formula & system & theory & remark & result \\
\hline
pristine Cu$_2$O (111) facet & Cl atom (in Cl3Hf; bonded to Hf) of the adsorbed product of the step HfCl4 → HfCl3* + Cl*, adsorbed at an areal density of 0.81/nm² & r²SCAN ΔSCF on r²SCAN+rVV10 geometries & not checked against measurements; another termination may be more stable; the surface is metastable, as it has a lower form; the product may have lower forms; less sure, as electrons probably drifted into a level that the hole pulls down & ΔE$_B$(Cl 2p3/2) relative to Hf-bonded Cl in HfCl$_4$ gas -2.66 eV; Cl 2p3/2 core-level shift minus its initial-state part, relative to Cl bonded to Hf in gas-phase HfCl$_4$ -1.43 eV \\
pristine RuAl (110) facet & Cl atom (in Cl3Nb; bonded to Nb; Cl-Nb 2.33 Å) of reacted NbCl5 (split into Cl3Nb (on Al and Ru) and 2 × Cl (on Al and Ru)), adsorbed at an areal density of 1.00/nm² & r²SCAN ΔSCF on r²SCAN+rVV10 geometries & not checked against measurements; other products may be lower & Cl 2p3/2 binding energy shift relative to the average over inequivalent Cl atoms bonded to Nb in gas-phase NbCl$_5$, with the adsorbate-free surface's work function added -2.45 eV; initial-state part of the Cl 2p3/2 shift (relative to Cl bonded to Nb in gaseous NbCl5, the mean over its unlike such atoms, after adding the adsorbate-free surface's work function) -0.27 eV; final-state (screening) part of the Cl 2p3/2 shift (relative to Cl bonded to Nb in gaseous NbCl5, the mean over its unlike such atoms, after adding the adsorbate-free surface's work function) -2.18 eV \\
clean (0001) surface of ruthenium & Cl atom (bonded to Ta, and to 2 Ru of the surface; one of 2 alike) of intact adsorbed TaCl5, adsorbed at an areal density of 0.99/nm² & PBEsol ΔSCF on r²SCAN+rVV10 geometries & not checked against measurements & Cl 2p3/2 XPS chemical shift from Cl in the 2.32 Å Cl–Ta bond of gas-phase TaCl$_5$ (work function of the adsorbate-free surface added) -1.35 eV \\
clean (111) surface of iridium & Cl atom (in Cl3MoO; bonded to Mo) of reacted MoOCl4 (split into Cl3MoO (on Ir) and Cl (on Ir)), adsorbed at an areal density of 0.98/nm² & RPBE ΔSCF on r²SCAN+rVV10 geometries & not checked against measurements; other products may be lower; a charge-transfer final state, so the main line may lie higher & ΔBE(Cl 2p3/2) vs. Cl bonded to Mo in MoOCl$_4$(g) (adsorbate-free surface work function Φ added) -2.29 eV \\